Calculations on Pt$_5$S$_4$Se$_6$ (space group P3m1) with HSE06+D3(BJ) yield a calculated widest gap near the Fermi level of 0.351 eV and a calculated gap between filled and empty levels of 0.351 eV.